Calculated properties

1. HfV2Si3 [Cmmm, no. 65]: LAK (remark: doubtful: it includes the strain energy of another functional's geometry) enthalpy of formation -0.20 eV/atom
2. SnCd4SeTe4 [R3m, no. 160]: DFT-PBEsol enthalpy of formation -0.31 eV/atom
3. CdCu3SnSiO8 [R3m, no. 160]: MACE-MPA-0 (machine-learned potential) enthalpy of formation -1.30 eV/atom
4. In4AlSb5 [Imm2, no. 44]: optB88-vdW (remark: doubtful: it includes the strain energy of another functional's geometry) enthalpy of formation -0.12 eV/atom
5. HfSiO4 [F-43m, no. 216]: DFT-PBEsol enthalpy of formation -3.12 eV/atom; vs expt.: HfSiO4 (hafnon (zircon structure), I41/amd): formation enthalpy -2050.6 kJ/mol, or -3.5422 eV/atom (298 K, drop solution calorimetry)
6. MgGeN2 [P-6m2]: PET-OMat-S (machine-learned potential) enthalpy of formation -0.18 eV/atom
7. PbMnTiO4 [I4mm, no. 107]: rev-vdW-DF2 enthalpy of formation -1.96 eV/atom
8. LuNiP [P63/mmc]: DFT-PBE enthalpy of formation -1.22 eV/atom
9. SnPb3Te4 [Pm-3m, no. 221]: MACE-MPA-0 (machine-learned potential) enthalpy of formation -0.40 eV/atom
10. Sc4GeO8 [C2/m, no. 12]: MACE-MPA-0 (machine-learned potential) enthalpy of formation -3.17 eV/atom
11. half-Heusler NiScSb: DFT-PBEsol enthalpy of formation -0.96 eV/atom
12. Ta2O5 [Pbam, no. 55]: revTPSS (remark: doubtful: it includes the strain energy of another functional's geometry) enthalpy of formation -2.65 eV/atom; vs expt.: Ta2O5 (phase not stated): formation enthalpy -489 kcal/mol (298 K)
13. MnTaO2Se2 [Cmmm, no. 65]: DFT-PBEsol enthalpy of formation -1.32 eV/atom
14. In2Ga3As5 [R3m, no. 160]: DFT (LDA) enthalpy of formation -0.26 eV/atom
15. ZrRuNiSi2 [I-4m2, no. 119]: DFT-PBEsol (remark: doubtful: it includes the strain energy of another functional's geometry) enthalpy of formation -0.82 eV/atom
16. In2GaAlP2As2 [P1, no. 1]: PET-OMat-S (machine-learned potential) enthalpy of formation -0.33 eV/atom